{"formula": "amorphous InGaZnO4 generated with a cooling rate of 270 K/ps", "case": "In atom (bonded to 5 O; to 4 O without the defect; 2.63 Å from the defect) at interstitial H (charge -1; as a hydroxyl; nearest metals Zn at 2.2 Å, Zn at 2.3 Å, In at 2.5 Å, In at 2.6 Å and In at 2.7 Å)", "xc": "LAK on r²SCAN geometries", "remark": "such values missed their lab check, which had only other elements; a learned potential made the glass; metals trap two of the electrons, and in HSE06 such forms are almost never as stable as charge +1; includes a lasting rearrangement of the glass", "C_Q(¹¹⁵In) [MHz]": 269}